First-principles data

formula & case & functional & greatest force pulling the H3O back [eV/Å] & rise of the H3O at the greatest force [Å] & angle of its flight from the normal (as the H3O comes clear) [degrees] & kinetic energy of its lateral motion (as the H3O comes clear) [eV] & kinetic energy of its rotation and vibration (as the H3O comes clear) [eV] & kinetic energy of the slab (as the H3O comes clear) [eV] \\
\hline
α-quartz SiO2(0001) with 9.7 geminal silanols per nm², then modified (added HCl: 4.2 per nm²) & recoil ejection of H3O from the surface, kick along the outward normal to the group H3O as a whole, which has no covalent bonds to the surface and whose O is outermost, 1.44 nm² cell at 0 K, one trajectory after a recoil of 7.099 eV & r²SCAN molecular dynamics & 1.39 & 1.33 & 1 & 0.00 & 0.02 & 0.09 \\